First-principles data

| Crystal | Symmetry | Case | Functional | Remark | Result |
|---|---|---|---|---|---|
| ScSH | P-6m2 | - | r²SCAN | - | calculated band gap 1.23 eV |
| V4CuRe3As4 | I4mm | - | r²SCAN | - | formation energy -0.10 eV per atom |
| sodium yttrium ruthenium hydride (NaYRuH6) | F-43m, cubic | -1.6% biaxial strain in the (111) plane | HSE06 | - | calculated band gap 3.98 eV |
| yttrium lutetium nickel antimonide (YLuNi2Sb2) | P-4m2, tetragonal | 1 + 1 superlattice | PET-OMat-S (machine-learned potential) | - | bulk modulus 90 GPa |
| B5P2AsBi2 | C2, monoclinic | at 10 GPa | GW (G₀W₀@r2SCAN) | - | calculated band gap 1.48 eV |
| ordered Mg0.5Hg0.5S | R-3m, rhombohedral | at 6 GPa | HSE06 | - | volume 21.7 Å³ per atom |
| Sn5SiC6 | Cm, monoclinic | - | PET-OMat-S (machine-learned potential) | - | volume 15.6 Å³ per atom |
| MgTaRh2 intermetallic | Fm-3m, cubic | - | PBEsol | - | volume 15.0 Å³ per atom |
| rubidium lithium zinc sulfide (RbLiZnS2) | C2/c, monoclinic | +3% biaxial strain in the (100) plane | r²SCAN | - | longest distance from Zn to its first shell of neighbours 2.391 Å; strain normal to the (100) plane -3.069 % |
| Sr2GeN2F2 | P-3m1, trigonal | - | TASK | - | mean electron effective mass 1.15 electron masses |
| PbCdBr2I2 | C2/m, monoclinic | - | r2SCAN+D3(BJ) | - | formation energy -1.09 eV per atom |
| V2Cu3Zn intermetallic | P4/mmm, tetragonal | - | r2SCAN+rVV10 | - | density of states within about 0.2 eV of the Fermi level 0.823 states/eV per atom |
| Ir3In2Al | P4/mmm | +3.6% biaxial strain in the (001) plane | PET-OMat-S (machine-learned potential) | - | energy relative to the unstrained cell 23.46 meV/atom; mean in-plane stress, positive in tension 5.557 GPa |
| gallium tantalum niobium oxide (Ga2TaNbO8) | P2, monoclinic | - | HSE06 | - | formation energy -2.47 eV per atom |
| ordered ZnSe0.25Te0.75 | R3m, rhombohedral | - | rSCAN | doubtful: it includes the strain energy of another functional's geometry | formation energy -0.61 eV per atom |
| 3R delafossite YCuO2 | - | - | PET-OMat-S+D3(BJ) (machine-learned potential) | - | mean lattice thermal conductivity at 300 K 17.56 W/(m K); lattice thermal conductivity across the c axis at 300 K 15.15 W/(m K); lattice thermal conductivity along the c axis at 300 K 22.38 W/(m K); mean lattice thermal conductivity at 300 K with a single isotope of each element 17.73 W/(m K) |
| calcium lutetium nickel arsenide (CaLuNi2As2) | P-3m1, trigonal | - | PBEsol | - | density of states within about 0.2 eV of the Fermi level 0.505 states/eV per atom; shear modulus (Hill average) 47.32 GPa; Young's modulus (Hill average) 122.3 GPa; elastic constant C11 203.7 GPa; elastic constant C12 106.3 GPa; elastic constant C13 53.91 GPa |
| rubidium yttrium scandium sulfide (Rb2YScS4) | P2/m, monoclinic | - | MACE-MPA-0 (machine-learned potential) | without LO-TO splitting | highest zone-center phonon frequency 290 cm⁻¹ |
| ordered Cd0.25Hg0.75Te | R3m, rhombohedral | - | r²SCAN | - | calculated band gap 0.00 eV |
| PtRh2Al4 | Cmmm | - | PET-OMat-S (machine-learned potential) | without LO-TO splitting | highest zone-center phonon frequency 364 cm⁻¹ |
| Ag2HgSnSTe3 | Cm, monoclinic | - | CAM-B3LYP+SOC | - | calculated smallest direct gap 2.534 eV |
| Mg2Pt3Si | R-3m | - | revTPSS | doubtful: it includes the strain energy of another functional's geometry | formation energy -0.80 eV per atom |
| NaAlPo2 | I4/mcm, tetragonal | - | PET-MAD-S 1.6 (machine-learned potential) | - | elastic constant C44 11.14 GPa; Poisson's ratio (Hill average) 0.334 |
| HfSi3O8 | C2/m | - | r²SCAN | - | density 6.091 g/cm³; mean distance to the nearest neighbour 1.805 Å; lattice constant a 8.558 Å; lattice constant b 5.726 Å; lattice constant c 4.351 Å; β of the conventional cell 92.46 ° |